Computed values

Br$_{6}$ScY (space group C2) by r²SCAN+rVV10 -> average QTAIM atomic volume of Y 14.6 Å3, average QTAIM atomic volume of Sc 10.3 Å3, average QTAIM atomic volume of Br 38.5 Å3
Ca$_{2}$GaGe (space group Amm2) by r²SCAN -> average QTAIM atomic volume of Ca 15.6 Å3, average QTAIM atomic volume of Ga 33.6 Å3, average QTAIM atomic volume of Ge 36.6 Å3
CaCu$_{4}$Ga$_{2}$O$_{14}$Sr$_{4}$Y (space group C2) by r²SCAN -> average QTAIM atomic volume of Sr 16.1 Å3, average QTAIM atomic volume of Ca 10.8 Å3, average QTAIM atomic volume of Y 11.8 Å3, average QTAIM atomic volume of Cu 9.6 Å3, average QTAIM atomic volume of Ga 9.7 Å3, average QTAIM atomic volume of O 13.4 Å3
Ir$_{3}$MgZr$_{2}$ (space group P4/mmm) by r²SCAN -> average QTAIM atomic volume of Mg 5.2 Å3, average QTAIM atomic volume of Zr 12.1 Å3, average QTAIM atomic volume of Ir 24.1 Å3